Formula  Case  Theory  E$_{strain}$ [meV per atom]  Mean in-plane 2D stress (positive = tensile) [N/m]
ZrSeTe  two-dimensional crystal, biaxial strain ε$_∥$ = +3%  r²SCAN  14.93  1.879